1. BaMnWO6 (space group P312): PBEsol+DMFT largest paramagnetic-state d-shell local moment at long times 2.944 Bohr magnetons, maximum instantaneous local moment of a d shell 3.148 Bohr magnetons
2. GaAlPSb (space group P-4m2): GGA-PBEsol formation energy from the elements -0.23 eV per atom
3. LaAg2Al2 (space group I4/mmm), pressurized to 6 GPa: r²SCAN atomic volume 20.2 Å³/atom
4. La3CuN (space group P4/mmm): r²SCAN free-carrier plasma energy averaged over all directions 4.385 eV, in-plane Drude plasma frequency 4.758 eV, Drude plasma frequency for light polarized along c 3.524 eV, ⟨ρλ⟩ (orientational average) 12.14 10⁻¹⁶ Ω m², product of resistivity and electron mean free path in the ab plane 10.41 10⁻¹⁶ Ω m², bulk resistivity × MFP, c direction 18.16 10⁻¹⁶ Ω m²